Computed values

PET-OMat-S (machine-learned potential) gives a neutral Ta vacancy in Ti3Ta2NbRu6 in I4/mmm (24-atom cell, from the pure elements) a formation enthalpy of 1.8 eV.

DFT-PBEsol gives the point defect Clᵢ× in monoclinic RbBeCl₃ in C2/m (relative to the pure elements, supercell of 30 atoms) a formation enthalpy of 1.2 eV.